r2SCAN+rVV10 run on Ta₂Co (I4/mcm) finished: ΔEf = -0.19 eV/atom
TASK run on Cd₂ZnSeTe₂ (I4̄m2), (100)-oriented surface, 11.0 Å thick finished: ionisation energy = 5.53 eV